{"compound": "substrate-free HfO2 film 5 cation layers thick, cut parallel to the (111) plane of the non-polar Pbcn crystal", "system": "indexed on a 4.9 × 5.7 × 5.2 Å cell, with 2 × (O replaced by 2 F) on each face per 48 Å² cell", "method": "r2SCAN+rVV10", "remark": "not checked against measurements", "surface stress along the 7.15 Å cell edge (tensile positive) [N/m]": 0.76, "in-plane surface stress normal to the 7.15 Å lattice vector (positive = tensile) [N/m]": 0.61, "magnitude of the shear component of the surface stress along the 7.15 Å axis [N/m]": 0.07}